Computed values

Within MS0, a (0 1 0)-oriented surface of zirconium titanium tungsten nitride ZrTi2WN2 (space group Amm2, no. 38) (d_slab = 6.9 Å) (remark: doubtful: it includes the strain energy of another functional's geometry) is found to have a surface energy γ of 2.19 J m-2.